TiCu3 (P63/mmc), (10-10) surface, 9.2 Å film | HISS | computed band gap E$_g$: 0.00 eV
(010) Sn$_5$PbTe$_6$ surface (C2/m), 20.1-Å-thick slab | DFT-HSE06 | computed band gap E$_g$: 0.35 eV
(001) Al$_6$Rh$_5$Ru surface (Immm), 18.9-Å-thick slab | DFT (LDA) | computed band gap E$_g$: 0.00 eV
(100) CoHfSi$_2$ surface (Cmcm), 9.3-Å-thick slab | DFT-HSE06 | computed band gap E$_g$: 0.00 eV